- (010) orthorhombic HfZrGe2 surface [No. 26], 5.3 Å film: DFT-PBEsol surface energy 2.3 J/m²
- monoclinic InMnF3 [No. 12]: DFT-PBEsol (remark: not the ground state; doubtful: it relaxed to a cell whose proportions differ from the given one's by over 8%) net spin moment 1.0 μB/atom
- rhombohedral NbBSe [No. 166], atomically thin sheet, 2 layers: DFT (LDA) density of states N(E) averaged over approximately EF ± 0.2 eV 0.245 states/eV per atom
- monoclinic V2W [No. 12]: SevenNet-l3i5 (machine-learned potential) bulk modulus 266 GPa
- trigonal YIrZn [No. 157], Zn-site Cu (Cu_{Zn}), 1 in 9: hybrid DFT (HSE06) (remark: doubtful: it includes the strain energy of another functional's geometry) substitutional energy 0.6 eV
- monoclinic Sr2AlGeBi [No. 11]: PET-OMAD-S (machine-learned potential) bulk modulus 30 GPa
- Pd2Ag2Al [I4/mmm], (110) surface, 6.1 Å film: r2SCAN+SOC E_vac − EF 4.4 eV
- (10-10) trigonal MnIr3Al2 surface [No. 164], 3.7 Å film: hybrid DFT (HSE06) calculated Eg 0.0 eV
- trigonal Fe6Co5Pt [No. 164], Fe-site Ni (Ni_{Fe}) (next to 8 Co and 6 Fe), 1 in 18: DFT (r2SCAN) lattice parameter a 4.067 Å, unit-cell parameter c 9.975 Å, average bond length at the dopant site (14 nearest neighbors) 2.639 Å, relative change in volume per atom -0.352 %
- trigonal Zr2O [No. 149], neutral Zr vacancy (V_{Zr}) (site 1 of 2), 36-atom cell: HISS density of states N(E) averaged over approximately EF ± 0.4 eV 0.277 states/eV per atom
- tetragonal SrMg2PtGa [No. 107]: rev-vdW-DF2 density of states N(E) averaged over approximately EF ± 0.2 eV 0.540 states/eV per atom
- (010) orthorhombic Ti6CoCu5 surface [No. 35], 6.5 Å film: hybrid DFT (HSE06) (remark: doubtful: it includes the strain energy of another functional's geometry) surface energy 1.8 J/m²
- (110) half-Heusler NaCdAs surface, 9.2 Å film: hybrid DFT (HSE06) (remark: doubtful: it includes the strain energy of another functional's geometry) surface energy 0.3 J/m²
- tetragonal Nb2Te [No. 129], atomically thin sheet, 1 layer: r2SCAN+D3(BJ) mean NN distance 2.866 Å, z_max − z_min of the atomic positions 7.567 Å, lattice parameter a 3.472 Å
- monoclinic Ca6Mg3Cu10Au2Ga9 [No. 3], far pair: DFT-PBEsol density of states N(E) averaged over approximately EF ± 0.4 eV 0.454 states/eV per atom
- A15 Ta3Au, Ta-site Hf (Hf_{Ta}), 1 in 24: optB88-vdW (remark: doubtful: the average over energy may be far from the value at the Fermi level itself, and can even change the other way) density of states N(E) averaged over approximately EF ± 0.4 eV 1.094 states/eV per atom